Simulation summary

vdW-DF2 gives K2ScSbS4 (P2/m) (remark: doubtful: it includes the strain energy of another functional's geometry) a formation energy of -1.50 eV/atom. AM05 predicts that ordered Mg$_{0.75}$Zn$_{0.25}$S$_{0.25}$Te$_{0.75}$ (R3m, rhombohedral) (remark: doubtful: it includes the strain energy of another functional's geometry) has a formation energy of -0.78 eV/atom. GGA-PBEsol gives La$_{2}$Ru$_{3}$Mn (R$\bar{3}$m, rhombohedral) a formation energy of -0.06 eV/atom. PET-OMAD-S (machine-learned potential) predicts that Ga$_{6}$AlP$_{3}$Bi$_{4}$ (R3m, rhombohedral) has a formation energy of -0.03 eV/atom. SevenNet-0 (machine-learned potential) predicts that Y$_{3}$Zn$_{2}$Al (P4/mmm, tetragonal) has a formation energy of -0.41 eV/atom. GGA-PBEsol predicts that ScInN2 (Pmmn) has a formation energy of -0.94 eV/atom. r²SCAN gives CuPt (Pmma) a formation energy of -0.13 eV/atom. r²SCAN gives La5Te (P4/mmm) a formation energy of -0.50 eV/atom. r²SCAN+D3(BJ) gives TiTaCSe$_{2}$ (P3m1, trigonal) a formation energy of -1.03 eV/atom. PET-OMat-S (machine-learned potential) predicts that TiSi5C6 (P3m1) has a formation energy of -0.19 eV/atom. PET-OMat-S (machine-learned potential) predicts that InB$_{3}$As$_{2}$Sb$_{2}$ (C2, monoclinic) has a formation energy of 0.33 eV/atom. r²SCAN predicts that CdGaF6 (R-3) has a formation energy of -2.26 eV/atom. HSE predicts that LaCdAsO (P4/nmm) has a formation energy of -1.93 eV/atom. r²SCAN gives MgIn$_{3}$O (Pm$\bar{3}$m, cubic) a formation energy of -0.23 eV/atom. PET-OMAD-S (machine-learned potential) gives ordered Mg$_{0.5}$Zn$_{0.5}$SiSbP (C2, monoclinic) a formation energy of -0.12 eV/atom. DFT-LDA gives Ni5Ag (P4/mmm) (remark: doubtful: it includes the strain energy of another functional's geometry) a formation energy of 0.14 eV/atom. r²SCAN predicts that In$_{4}$AuSb$_{4}$As (Imm2, orthorhombic) has a formation energy of -0.12 eV/atom. r²SCAN gives Ti$_{4}$TaC$_{4}$ (I4/m, tetragonal) a formation energy of -0.95 eV/atom. DFT-LDA predicts that Pb$_{2}$AlTaO$_{6}$ (Fm$\bar{3}$m, cubic) (remark: doubtful: it includes the strain energy of another functional's geometry) has a formation energy of -2.57 eV/atom. HSE predicts that Nb$_{3}$B$_{4}$ (Immm, orthorhombic) has a formation energy of -0.91 eV/atom. PET-OMat-S (machine-learned potential) predicts that ZrV$_{5}$ (Cmmm, orthorhombic) has a formation energy of 0.13 eV/atom. r²SCAN predicts that Sc2Zn (I4/mmm) has a formation energy of -0.25 eV/atom. optB86b-vdW predicts that Mn$_{3}$SnGe$_{2}$ (P6/mmm, hexagonal) has a formation energy of -0.11 eV/atom. GGA-PBEsol gives TaRu$_{3}$ (I4/mmm, tetragonal) a formation energy of -0.12 eV/atom. PET-MAD-S 1.6 (machine-learned potential) predicts that Cs3KRb2Au3I3 (Cm) has a formation energy of -1.05 eV/atom. HSE gives LiFeZrSnO6 (R3) (remark: not the ground state) a formation energy of -2.24 eV/atom. MACE-MPA-0 (machine-learned potential) gives Ga$_{3}$BNAs$_{3}$ (Cm, monoclinic) a formation energy of -0.06 eV/atom. r²SCAN+SOC predicts that ordered Mg$_{0.5}$Cd$_{0.5}$PtIn (P$\bar{4}$m2, tetragonal) (remark: doubtful: it includes the strain energy of another functional's geometry) has a formation energy of -0.55 eV/atom. r²SCAN+SOC predicts that Ti$_{3}$ZnAlIn (I4/mmm, tetragonal) (remark: doubtful: it includes the strain energy of another functional's geometry) has a formation energy of -0.30 eV/atom. r²SCAN gives Sr$_{2}$LaCu (P4mm, tetragonal) a formation energy of 0.03 eV/atom. r²SCAN+rVV10 predicts that ordered CdMnSe$_{0.5}$Te$_{1.5}$ (P3m1, trigonal) (remark: not the ground state) has a formation energy of -0.58 eV/atom. AM05 predicts that HfTiNbAu (P4mm, tetragonal) (remark: doubtful: it includes the strain energy of another functional's geometry) has a formation energy of -0.28 eV/atom.